Simulation summary

At the r2SCAN level, Cu3Al (space group Pm-3m) (on the lattice of Ni3Al) shows a C44 of 141.5 GPa and a polycrystalline Poisson's ratio ν (Hill average) of 0.362. According to SevenNet-0 (machine-learned potential), the Li-Mg-Cr-Pd compound Li3MgCr2Pd18 (space group I4mm) (remark: not the ground state) has a C44 of 55.15 GPa, a polycrystalline Poisson's ratio ν (Hill average) of 0.370, a polycrystalline longitudinal elastic wave velocity vl of 4.391 km s⁻¹, an isotropic aggregate VS of 1.993 km s⁻¹ and a θD from elastic constants of 271.6 K. At the MACE-MPA-0 (machine-learned potential) level, rubidium copper chloride (Rb2CuCl3) (space group I4/mmm) shows a C44 of 3.79 GPa, a polycrystalline Poisson's ratio ν (Hill average) of 0.287, a polycrystalline longitudinal elastic wave velocity vl of 2.695 km s⁻¹, an isotropic aggregate VS of 1.472 km s⁻¹ and a θD from elastic constants of 154.1 K. According to r2SCAN, magnesium mercury sulfide (MgHg3S4) (space group P-43m) has a C44 of 23.63 GPa, a polycrystalline Poisson's ratio ν (Hill average) of 0.377, a polycrystalline longitudinal elastic wave velocity vl of 3.577 km s⁻¹, an isotropic aggregate VS of 1.590 km s⁻¹ and a θD from elastic constants of 182.3 K.